{"compound": "tetragonal (P42/nmc) HfO2 with Yb on 18.8% of the cation sites and compensating vacancies on 4.69% of the O sites", "system": "stress-free, one quasi-random Hf26Yb6O61 cell", "method": "r²SCAN+rVV10", "remark": "the tetragonal cell is distorted, and is tetragonal only on average; nearer to cubic than to tetragonal", "volume per cation site [Å³]": 33.22}
{"compound": "Be-doped polar orthorhombic Hf₀.₅Zr₀.₅O₂ (Pca2₁) with Be on 3.12% of cation sites and charge-compensating vacancies on 1.56% of O sites", "system": "zero stress, one Zr₁₆Hf₁₅BeO₆₃ special quasirandom structure (SQS)", "method": "r²SCAN+rVV10", "volume per cation site [Å³]": 33.56, "mean polar displacement of the anions from their fluorite sites [Å]": 0.235}
{"compound": "nonpolar Pbcn phase of HfO₂ with 6.25% of the cations replaced by Y, 3.12% by Ce and 1.56% of the O atoms removed for charge neutrality", "system": "zero stress, one Hf₂₉Y₂CeO₆₃ special quasirandom structure (SQS)", "method": "r²SCAN+rVV10", "volume per cation site [Å³]": 36.51}
{"compound": "Ga-substituted wurtzite Al₀.₆₇Sc₀.₃₃N (25% cation-site substitution)", "system": "zero stress, one Al₂₀Sc₁₆Ga₁₂N₄₈ SQS supercell, coherent switching path through the planar layered-hexagonal structure", "method": "r²SCAN+rVV10", "volume per cation site (at the transition state) [Å³]": 22.40, "c/a ratio (at the transition state)": 1.274, "theoretical band gap (at the transition state) [eV]": 2.06}
{"compound": "magnesium- and germanium-codoped wurtzite AlN, with 8.33% and 8.33% of cation sites occupied, respectively", "system": "zero stress, one Al₄₀Mg₄Ge₄N₄₈ special quasirandom structure (SQS)", "method": "r²SCAN+rVV10", "volume per cation site [Å³]": 21.19, "c/a ratio": 1.603, "mean internal parameter u": 0.3815}
{"compound": "Si-substituted Hf₀.₅Zr₀.₅O₂ (monoclinic, P21/c) with a Si cation fraction of 6.25%", "system": "epitaxially strained to the (111) plane of the polar phase at -3% biaxial strain, in its own lowest-energy orientation, single Hf₁₅Zr₁₅Si₂O₆₄ SQS", "method": "r²SCAN+rVV10", "remark": "the monoclinic phase is strongly distorted", "volume per cation site [Å³]": 33.89, "mean in-plane stress (positive if tensile) [GPa]": -4.0}
{"compound": "polar orthorhombic (Pca21) Hf0.5Zr0.5O2 with Ge on 6.25% of the cation sites", "system": "(001) film at -1% biaxial strain, one quasi-random Hf15Zr15Ge2O64 cell", "method": "r²SCAN+rVV10", "volume per cation site [Å³]": 32.97, "mean polar displacement of the anions from their fluorite sites [Å]": 0.253, "mean in-plane stress (positive if tensile) [GPa]": -4.3}
{"compound": "tetragonal Hf₀.₅Zr₀.₅O₂ (P42/nmc) whose cation sites are 6.25% Gd and 3.12% Ge and whose O sites are 1.56% vacant for charge compensation", "system": "zero stress, one Zr₁₅Hf₁₄Gd₂GeO₆₃ special quasirandom structure (SQS)", "method": "r²SCAN+rVV10", "volume per cation site [Å³]": 33.45}
{"compound": "polar o-Hf₀.₅Zr₀.₅O₂ with 9.38% of the cations replaced by Ti", "system": "σ = 0, Zr₁₅Hf₁₄Ti₃O₆₄ SQS (one configuration), homogeneous P reversal through Pbcm, O anions traversing the metal planes", "method": "r²SCAN+rVV10", "volume per cation site (at the transition state) [Å³]": 32.31, "theoretical band gap (at the transition state) [eV]": 3.46}
{"compound": "halite-structured AlN with a cation-site Be occupancy of 8.33% and an anion-site O occupancy of 8.33%", "system": "zero stress, one Al₄₄Be₄N₄₄O₄ special quasirandom structure (SQS)", "method": "r²SCAN+rVV10", "volume per cation site [Å³]": 16.23}
{"compound": "B3-type GaN with cation-site occupancies of 12.5% Ca and 12.5% Hf", "system": "zero stress, one Ga₃₆Ca₆Hf₆N₄₈ special quasirandom structure (SQS)", "method": "r²SCAN+rVV10", "volume per cation site [Å³]": 24.90}
{"compound": "P42/nmc-phase HfO₂ with 6.25% Si on the cation sublattice, dopants filling neighbouring cation planes one by one, the planes normal to the b axis of the polar phase", "system": "fully relaxed Hf₃₀Si₂O₆₄ supercell", "method": "r²SCAN+rVV10", "volume per cation site [Å³]": 32.57}
{"compound": "antipolar o-HfO₂ (Pbca) with 12.5% In cation substitution compensated by 3.12% vacancies on the O sublattice", "system": "zero stress, one Hf₂₈In₄O₆₂ special quasirandom structure (SQS)", "method": "r²SCAN+rVV10", "volume per cation site [Å³]": 33.21}
{"compound": "Sc-doped polar orthorhombic Hf₀.₅Zr₀.₅O₂ (Pca2₁) with Sc on 6.25% of cation sites and charge-compensating vacancies on 1.56% of O sites", "system": "film orientation (001), biaxial strain -2%, one Hf₁₅Zr₁₅Sc₂O₆₃ SQS, switching path: uniform, via tetragonal", "method": "r²SCAN+rVV10", "volume per cation site (at the transition state) [Å³]": 32.55, "theoretical band gap (at the transition state) [eV]": 4.35}
{"compound": "Hf₀.₅Zr₀.₅O₂ (polar orthorhombic, Pca2_1) co-doped with La on 12.5% and Ti on 6.25% of cation sites, with charge-compensating vacancies on 3.12% of the O sublattice", "system": "zero stress, one Hf₁₃Zr₁₃La₄Ti₂O₆₂ special quasirandom structure (SQS)", "method": "r²SCAN+rVV10", "volume per cation site [Å³]": 34.78, "mean polar displacement of the anions from their fluorite sites [Å]": 0.215}
{"compound": "non-polar orthorhombic (Pbcn) HfO2 with La on 12.5% of the cation sites and compensating vacancies on 3.12% of the O sites", "system": "stress-free, one quasi-random Hf28La4O62 cell", "method": "r²SCAN+rVV10", "volume per cation site [Å³]": 35.65}
{"compound": "zinc- and vanadium-codoped wurtzite AlN, with 8.33% and 4.17% of cation sites occupied, respectively", "system": "stress-free, single Al₄₂Zn₄V₂N₄₈ special quasirandom structure, lowest-barrier path found without constraints for polarization reversal in 48 formula units", "method": "r²SCAN+rVV10", "volume per cation site (at the transition state) [Å³]": 21.44, "c/a ratio (at the transition state)": 1.612, "theoretical band gap (at the transition state) [eV]": 1.44}
{"compound": "B-substituted wurtzite AlN (8.33% cation-site substitution)", "system": "(0001) growth plane, +2% biaxial strain, disorder represented by a single quasi-random Al₄₄B₄N₄₈ supercell", "method": "r²SCAN+rVV10", "volume per cation site [Å³]": 20.47, "c/a ratio": 1.553, "mean internal parameter u": 0.3867, "mean in-plane stress (positive if tensile) [GPa]": 9.2}
{"compound": "zinc blende AlN with Mg on 4.17% of the cation sites and Si on 4.17% of the cation sites", "system": "stress-free, one quasi-random Al44Mg2Si2N48 cell", "method": "r²SCAN+rVV10", "volume per cation site [Å³]": 20.85}
{"compound": "ZrO₂ (polar orthorhombic, Pca2_1) co-doped with Y on 6.25% and Si on 3.12% of cation sites, with charge-compensating vacancies on 1.56% of the O sublattice", "system": "stress-free, single Zr₂₉Y₂SiO₆₃ special quasirandom structure, lowest-barrier path found without constraints for polarization reversal in 32 formula units", "method": "r²SCAN+rVV10", "volume per cation site (at the transition state) [Å³]": 34.12, "theoretical band gap (at the transition state) [eV]": 3.99}
{"compound": "tetragonal (P42/nmc) HfO2 with Dy on 6.25% of the cation sites and compensating vacancies on 1.56% of the O sites", "system": "stress-free, one quasi-random Hf30Dy2O63 cell", "method": "r²SCAN+rVV10", "volume per cation site [Å³]": 33.13}
{"compound": "Sr-doped polar orthorhombic HfO₂ (Pca2₁) with Sr on 3.12% of cation sites and charge-compensating vacancies on 1.56% of O sites", "system": "(111) film, -1% biaxial strain, Hf₃₁SrO₆₃ SQS cell, homogeneous polarization switching with polar and spacer layers interchanged", "method": "r²SCAN+rVV10", "volume per cation site (at the transition state) [Å³]": 33.34, "theoretical band gap (at the transition state) [eV]": 4.44}
{"compound": "polar orthorhombic (Pca21) HfO2 with Ba on 3.12% of the cation sites and compensating vacancies on 1.56% of the O sites", "system": "clamped to the polar phase's (111) plane at -2% biaxial strain, in its own lowest orientation, one quasi-random Hf31BaO63 cell", "method": "r²SCAN+rVV10", "volume per cation site [Å³]": 32.60, "mean in-plane stress (positive if tensile) [GPa]": -8.7}
{"compound": "monoclinic (P21/c) Hf0.5Zr0.5O2 with Be on 3.12% of the cation sites and compensating vacancies on 1.56% of the O sites", "system": "clamped to the polar phase's (111) plane at +2% biaxial strain, in its own lowest orientation, one quasi-random Zr16Hf15BeO63 cell", "method": "r²SCAN+rVV10", "volume per cation site [Å³]": 33.56, "mean in-plane stress (positive if tensile) [GPa]": -1.2}